First-principles data

At the r2SCAN+rVV10 level, a (101)-oriented Al2SiSe surface [I-42d] (remark: may be polar) shows a surface energy σ of 1.03 J m⁻².